Computed values

DD-r²SCAN gives oxygen in an interstitial position next to substitutional gold in diamond cubic Si (M_tot = 0 μ_B at q = +1, M_tot = 1 μ_B at q = 0) (remark: such barriers missed their lab check, and real ones can be far lower) an Eb (Marcus), electron capture, q = +1 of 1.82 eV, an Eb,p (classical, CC diagram, q = 0 before capture) of 0.12 eV and a Marcus barrier for valence-band hole capture by the 0 charge state of 0.08 eV.